Calculated properties

LAK + Landauer transport run on B-doped Σ17(530)[001] symmetric tilt grain boundary in bcc Mo, interstitial, 1.15 solute atoms/nm² (remark: the same calculation in r2SCAN missed its lab check on pure metals' clean boundaries; may not be converged) finished: segregation-induced change in GB specific resistance = -0.064 fΩ m², area-normalized resistance = 0.873 fΩ m², average reflection probability R = 50.2 %, Landauer G/A = 0.5754 ×10¹⁵ S/m²